We ran harmonic transition-state theory on optB88-vdW//rev-vdW-DF2 on CH3CH2CH2(ad) → CH3CHCH2(ad) + H(ad) on β-Mo2N(001) (Mo/N-terminated) (remark: the same calculation in rev-vdW-DF2 missed its lab check on barriers) and found that its log10(kf/s⁻¹) at 200 °C is 9.5, its log10(kf/s⁻¹) at 300 °C is 10.0, its log10(kf/s⁻¹) at 400 °C is 10.5 and its lg(k_rev/s⁻¹) at 300 °C, site-normalised, unit coverages is 6.7. When the aqueous cleavage of the Si-O bond of Si(OH)2-O in the ring Si(OH)2O(SiH2O)4 (a cluster model of SiO2) by HF with H3O⁺ (3 further explicit waters, etchant at 1 mol/L, its parts already together, associative path) is calculated with r2SCAN-D4/SMD//B3LYP-D4 (remark: this method missed its lab check), the ΔG‡(25 °C, largest rise from reactants or any earlier minimum) is 61.3 kJ mol⁻¹ and the log10 of the per-bond transition state theory rate in s⁻¹ at 25 °C with 1 M preformed etchant complex is 2.1. When SiH3F(ads) on NiSi(111) with Ni/Si termination is calculated with RPBE//rev-vdW-DF2 (remark: the same calculation in rev-vdW-DF2 missed its lab check), the adsorption energy E_ads (negative = bound) is 0.13 eV and the energy of formation from HF(g), SiH4(g) and H2(g) is -0.85 eV. When H interstitial in amorphous In-Ga-Zn-O (In:Ga:Zn = 3:1:1) (3-site average, local environment 1 In + 1 Ga) is calculated with HSE06 (remark: a learned potential made the glass; not checked against measurements; in r2SCAN it would probably ionise first at some sites), the lowest single-jump barrier, M–H → M′–H, charge -1 is 0.90 eV. When an unsupported nanowire of diameter 0.63 nm with its axis along [110], made of cubic NiSi2 in No. 225 (9 atoms per unit cell, composition Ni3Si6) is calculated with RPBE on rescaled r2SCAN geometries (remark: not checked against measurements), the energy per atom relative to the bulk crystal at 0 K is 0.690 eV per atom and the energy relative to bulk, normalised to the nominal surface area (T = 0 K) is 1.29 J/m². We ran r2SCAN on InP in F-43m (in compression along [110], other stresses relaxed) (remark: past the first instability in r2SCAN) and found that its relative volume change at 21% compressive strain is -10.4 % and its relative volume change at 22% compressive strain is -9.5 %. When one impact of a neutral 25 eV Ar atom on ML MoS2 (impact along the surface normal, target point offset 0.1 Å from the center of the largest top-layer opening, initial lateral distances 1.73 and 1.87 Å to top S atoms, substrate temperature 0 K, depths referenced to the highest host atom, positive inward) is calculated with r2SCAN molecular dynamics (remark: one trajectory, not a mean), the slab kinetic energy at 582.7 fs is 8.19 eV. When an O atom (bonded to 3 In; 2.78 Å from the defect) at an O vacancy holding two H (charge 0; as two H on metals; the missing O was bonded to 3 In; nearest metals In at 1.9 Å, In at 2.1 Å, In at 2.1 Å, In at 3.7 Å and In at 3.7 Å) in indium gallium oxide (amorphous, 3 In per 1 Ga) is calculated with r2SCAN (remark: not checked against measurements; a learned potential made the glass; with the core hole its sign may differ), the initial-state O 1s core-level shift (CLS) from the mean O binding energy in the defect-free film is -0.11 eV and the initial-state O 1s core-level shift (CLS) from the same atom's binding energy in the pristine structure is 0.07 eV. When the reaction Ru(CH2CHCH2)2(cod)(g) + 7 N2H4(g) → Ru(s) + 14 HCN(g) + 18 H2(g) (cod: 1,5-cyclooctadiene) is calculated with r2SCAN+rVV10//rev-vdW-DF2 (remark: this method missed its lab check, putting depositions too far uphill), the reaction energy (electronic) is 19.61 eV, the reaction free energy ΔG(T = 200 °C, pi = 1 bar for each gas) is -1.58 eV, the reaction free energy ΔG(T = 300 °C, pi = 1 bar for each gas) is -4.99 eV and the reaction free energy ΔG(T = 400 °C, pi = 1 bar for each gas) is -8.44 eV. When the reaction Ru(Me-amd)2(CO)2* → Ru(Me-amd)2(CO)* + CO* on Ru/Si-terminated CsCl-type RuSi(110) (Me-amd: N,N'-dimethylacetamidinate) is calculated with r2SCAN+rVV10//rev-vdW-DF2 (remark: the same calculation in rev-vdW-DF2 missed its lab check; no saddle, as the path falls straight to the products; the top lies below the separated reactants or products), the forward barrier on the proposed reaction coordinate, measured from the adsorbed reactant is -0.13 eV and the highest energy on the proposed pathway, relative to the vapour-phase reactant is -1.29 eV. When the reaction C2H5* + O* → CH3CH* + OH* on the Cu(111) surface is calculated with r2SCAN+rVV10//rev-vdW-DF2 (remark: not checked against measurements), the ΔrE for separately adsorbed species is 0.03 eV. When the splitting of BaO(g) into atomic barium and atomic oxygen is calculated with PBE0-D3(BJ)//ωB97X-D3(BJ) (remark: not checked against measurements), the bond dissociation energy D_0 is 5.71 eV. When an O atom (bonded to 2 Ga and 1 Zn; 3.87 Å from the defect) at an O vacancy (charge 0; the missing O was bonded to 1 In, 1 Ga and 1 Zn; nearest metals Zn at 2.2 Å, In at 2.2 Å, Ga at 2.6 Å, Zn at 3.2 Å and Zn at 3.3 Å) in InGaZnO4 in a low-density amorphous state at 5.53 g/cm³ is calculated with LAK on r2SCAN geometries (remark: such values missed their lab check; a learned potential made the glass; it may ionize in a larger cell), the C_Q(¹⁷O) is 4.85 MHz. When Ge substituting for one Rh atom at a depth of 2.3 Å in Al/Rh-terminated RhAl(110) is calculated with rev-vdW-DF2 (remark: metastable, as a structure with a displaced host atom lies lower), the height of the germanium atom over the uppermost atoms of the pristine surface is -1.83 angstrom, the Ge off-centering distance is 0.42 angstrom, the closest germanium–rhodium contact distance is 2.61 angstrom, the closest germanium–aluminum contact distance is 2.67 angstrom, the Ge Bader charge is -0.49 e and the largest atomic displacement in the host lattice is 0.43 angstrom. We ran binary-encounter-Bethe (BEB) theory on Hartree-Fock orbitals with an ωB97M-V threshold on gaseous Ru(NMe2)2 (name: bis(dimethylamido)ruthenium) (remark: not checked against measurements; Hartree-Fock's electronic state may differ from DFT's) and found that its total electron-impact ionization cross section at 8 eV is 0.202 Å², its total electron-impact ionization cross section at 10 eV is 0.733 Å², its total electron-impact ionization cross section at 12 eV is 1.77 Å², its total electron-impact ionization cross section at 15 eV is 3.76 Å², its total electron-impact ionization cross section at 20 eV is 8.21 Å² and its total electron-impact ionization cross section at 30 eV is 14.8 Å². When the reaction MoO2Br2 → MoO2Br* + Br* (with one of the surface's OH pulled off it and onto the Mo) on Cu2O(100) model of the Cu native oxide, with 5.6 bridging OH sites per nm² (slab cell with a surface area of 1.43 nm²) is calculated with r2SCAN+rVV10, the d(Mo–O) of the new bond in the product is 1.87 angstrom and the d(Br–Cu) of the new bond in the product is 2.30 angstrom.